{"compound": "LaGa2(10-12)/monoclinic Ga2O3(100) contact", "method": "r²SCAN+rVV10 with HSE06 band edges", "remark": "this method failed a lab check: a barrier's change between two metals on one substrate", "Schottky barrier height for electrons [eV]": 0.06, "Schottky barrier height for holes [eV]": 4.11}
{"compound": "Pr0.9Sc0.1O1.5/GaN", "method": "r²SCAN with hybrid band edges", "remark": "a learned potential made the glass; this method failed a lab check: barrier for electrons; 4f levels left out", "electron injection barrier [eV]": 1.45}
{"compound": "AlGaN2(0001)/Pt3Sn interface", "method": "r2SCAN", "interfacial energy [J m-2]": 1.11}
{"compound": "Dy0.6Zr0.4O1.7/GaN", "method": "r2SCAN", "remark": "a learned potential made the glass", "dielectric layer mass density [g/cc]": 6.943, "ion-clamped dielectric constant of the insulator": 4.029}
{"compound": "CaZn2P2(0001) on a TlBiS2(0001) substrate", "method": "r²SCAN+rVV10", "work of interfacial separation [J m-2]": 0.33, "shortest interfacial contact distance [Å]": 2.77, "interface dipole potential step ΔV [eV]": 0.63}
{"compound": "Al2O3/crystalline Zr3WN4 interface, interfacial oxygen 2 nm⁻²", "method": "r²SCAN with HSE06 band edges", "remark": "a learned potential made the glass; doubtful", "Schottky barrier height for holes [eV]": 4.504}
{"compound": "B replacing Ge or Si at the interface between Ge and the Si(001) substrate", "system": "0.84×10¹⁴ cm⁻²", "method": "r2SCAN", "segregation energy relative to bulk silicon [eV]": -0.31, "segregation energy relative to bulk germanium [eV]": 0.09}
{"compound": "InAlP2(001)/Ti5Si3 interface", "method": "r2SCAN", "interfacial energy [J m-2]": 0.24}
{"compound": "HfO2/InP", "method": "r²SCAN with hybrid band edges", "remark": "a learned potential made the glass; this method failed its lab check", "electron injection barrier [eV]": 2.655, "hole injection barrier [eV]": 2.249}
{"compound": "Ag0.5K0.5NbO3/SrZrO3 heterojunction on a (001) KTaO3 substrate", "method": "a dielectric-dependent hybrid + SOC", "valence band lineup (Ag0.5K0.5NbO3 measured from SrZrO3) [eV]": 0.731, "calculated bandgap of Ag0.5K0.5NbO3 [eV]": 2.712, "calculated bandgap of SrZrO3 [eV]": 5.897}
{"compound": "RuAl(110)/ZrO2(100) (polar orthorhombic hafnia structure)", "method": "r²SCAN+rVV10", "remark": "this method failed a lab check: a work of adhesion's change between two substrates", "work of separation (WoS) [J m-2]": 1.74, "Wad (capped at 2γ_metal) [J m-2]": 1.74, "equilibrium wetting angle θeq [degrees]": 111}
{"compound": "LuPd(110) on an AlAsO4(01-12) substrate", "method": "r²SCAN+rVV10", "shortest interfacial contact distance [Å]": 2.15, "interface dipole potential step ΔV [eV]": -1.78}
{"compound": "CuBS2(101) on a ferroelectric orthorhombic HfO2(100) substrate", "method": "r²SCAN+rVV10", "work of interfacial separation [J m-2]": 0.83, "shortest interfacial contact distance [Å]": 1.90, "interface dipole potential step ΔV [eV]": -0.02}
{"compound": "4H-SiC(000-1)/WRh3 interface", "method": "r²SCAN with HSE06 band edges", "remark": "this method failed its lab check", "Schottky barrier height for electrons [eV]": 2.25, "Schottky barrier height for holes [eV]": 0.89}
{"compound": "Fm-3m NiSi2(110) on R3m CsGeI3(11-20)", "method": "r²SCAN+rVV10 with HSE06 band edges", "remark": "this method failed a lab check: a barrier's change between two metals on one substrate", "Schottky barrier height for electrons [eV]": 0.38, "Schottky barrier height for holes [eV]": 0.69}
{"compound": "Si(001)/ZrSi2(010) heterointerface with As atoms occupying Si sites", "system": "0.42×10¹⁴ cm⁻²", "method": "r2SCAN", "remark": "an idealized interface; this method failed its lab check", "change in electron barrier height upon doping [eV]": -0.01}
{"compound": "SiC(100) (F-43m) on Ba2OTe(001)", "method": "r²SCAN+rVV10 with HSE06 band edges", "valence band lineup (SiC measured from Ba2OTe) [eV]": 0.40, "conduction band lineup (SiC measured from Ba2OTe) [eV]": 0.21}
{"compound": "Pd13Te3(110) on an InGaSb2(100) [zincblende (110)] substrate", "method": "r²SCAN+rVV10", "remark": "this method failed a lab check: work of separation", "work of interfacial separation [J m-2]": 1.99}
{"compound": "α-Ga2O3(11-20)/BeCo interface", "method": "r2SCAN", "interfacial energy [J m-2]": -2.03}
{"compound": "Sm2O2S(0001) on a La2SiO5(100) substrate", "method": "r²SCAN+rVV10", "work of interfacial separation [J m-2]": 1.06, "shortest interfacial contact distance [Å]": 2.36, "interface dipole potential step ΔV [eV]": 1.21}
{"compound": "BeO(11-20) on SiO2(101) (I-42d)", "method": "r²SCAN+rVV10 with HSE06 band edges", "valence band lineup (BeO measured from SiO2) [eV]": 0.03, "conduction band lineup (BeO measured from SiO2) [eV]": 1.80}
{"compound": "Bi4Si3O12(100) on a SrTe(100) substrate", "method": "r²SCAN+rVV10", "work of interfacial separation [J m-2]": 0.73, "shortest interfacial contact distance [Å]": 2.34, "interface dipole potential step ΔV [eV]": -0.11}
{"compound": "SrCN2(01-12) on an InSb(110) substrate", "method": "r²SCAN+rVV10", "work of interfacial separation [J m-2]": 0.37, "shortest interfacial contact distance [Å]": 2.28, "interface dipole potential step ΔV [eV]": -0.81}
{"compound": "Ta0.8B0.2O2.3/GaN", "method": "dielectric-dependent PBE0", "remark": "a learned potential made the glass", "calculated band gap of the dielectric [eV]": 5.851}